DFT results

r2SCAN+rVV10 gives the (110) chalcopyrite copper aluminum telluride surface an ionisation energy of 5.20 eV. r2SCAN+rVV10 gives the (001) anti-Ruddlesden-Popper Ca4Sb2O surface an ionisation energy of 3.83 eV. r²SCAN gives the (01-12) delafossite LuAgO2 surface an ionisation energy of 5.30 eV. r²SCAN gives the (100) magnesium orthosilicate surface [#227] an ionisation energy of 7.72 eV. r2SCAN+rVV10 predicts that the (100) Ba3Sn2S7 surface [#14] has an ionisation energy of 5.63 eV. r²SCAN predicts that the (20-1) Ba8La15TiO32 surface [#12] has an ionisation energy of 2.23 eV. r²SCAN predicts that the (110) surface of Ti3O4F [C2/m] has an ionisation energy of 3.80 eV. r²SCAN gives the (100) SrSe3 surface [#113] an ionisation energy of 5.63 eV. r²SCAN gives the (110) surface of Ni2TiO4 [P4122] an ionisation energy of 5.00 eV. r2SCAN+U predicts that the (111) Rb2LiFeF6 surface [#225] has an ionisation energy of 6.26 eV. r²SCAN gives the (110) surface of AuIn3O6 [P-1] an ionisation energy of 6.53 eV. r2SCAN+rVV10 gives the (100) zinc diarsenide surface [#14] an ionisation energy of 4.57 eV.